Computed values

monoclinic Ba3SiO in C2/c by r2SCAN+rVV10 => formation energy -1.29 eV atom⁻¹
cubic TiW in Pm-3m by DFT-r2SCAN => formation energy 0.14 eV atom⁻¹
W4IrB4 in C2/m, interstitial H by DFT-r2SCAN => change in total cell magnetisation on addition of one hydrogen atom 0.00 Bohr magnetons
hexagonal InTaW8Se6S12 in P63/mmc by DFT-HSE06 => computed energy gap 1.91 eV
monoclinic Ca2YAgHg2O6 in P21/m by r2SCAN+rVV10 => computed smallest direct gap 2.04 eV
MoGa6Al7Sb6As7O in P1 by r2SCAN+rVV10 (remark: the magnetic order is undecided) => magnetic moment per atom 0.14 μB per atom
monoclinic Co4NiPt4 in C2/m by DFT-r2SCAN => mass per unit volume 15.14 g/cm^3, E_compound − E_competing phases 63 meV per atom, cohesive energy 5.21 eV atom⁻¹, Fermi-level density of states 0.73 per eV per atom
L12 Pt3Al by DFT-r2SCAN => mean atomic volume 14.7 Å³/atom
orthorhombic CsC2As in Cmcm by DFT-r2SCAN => K_0 42 GPa
tetragonal Rb2AgSbO4 in P4/mmm by DFT-HSE06 => computed smallest direct gap 1.94 eV, computed band-gap energy (incl. SOC) 1.27 eV
InSnI4 in P1 by DFT-r2SCAN => mass per unit volume 4.26 g/cm^3, E_compound − E_competing phases 34 meV per atom, cohesive energy 2.33 eV atom⁻¹
rhombohedral Sc7Ta8N16 in R-3m by DFT-r2SCAN => G 204 GPa, modulus of elasticity 497 GPa
tetragonal Pt2NiAl(221) surface in P4/mmm by r2SCAN+rVV10 => electron work function 4.83 eV
monoclinic Ac4Mg7Ge6(31-4) surface in C2/m by DFT-r2SCAN => surface energy γ 0.80 J/m2
orthorhombic CuInHfS4(013) surface in Imma by r2SCAN+rVV10 (remark: may be polar) => surface energy γ 0.71 J/m2
monoclinic ZrSn2O4 in P21/c by r2SCAN+rVV10 => mass per unit volume 6.27 g/cm^3, E_compound − E_competing phases 43 meV per atom, cohesive energy 5.90 eV atom⁻¹
monoclinic La2As3S in P21/m by DFT-r2SCAN => magnetic moment per atom 0.00 μB per atom
tetragonal Ho2Pt in I4/mcm by DFT-r2SCAN => K_0 82 GPa
hexagonal YZrRe3Os(11-20) surface in P-6m2 by DFT-r2SCAN => surface energy γ 2.59 J/m2
triclinic Sr5Ta6O20 in P-1 by r2SCAN+rVV10 => G 81 GPa, modulus of elasticity 202 GPa
orthorhombic NaNi2CoO4(021) surface in Cmmm by RPBE => hydrogen adsorption energy calculated with the RPBE functional -0.10 eV
Dy2Se2S in Immm by r2SCAN+rVV10 => formation energy -2.24 eV atom⁻¹
orthorhombic Li3BiNi2O6 in Fddd by r2SCAN+U => formation energy -1.60 eV atom⁻¹
cubic Sr3SnSe4 in I-43m by DFT-r2SCAN => formation energy -1.86 eV atom⁻¹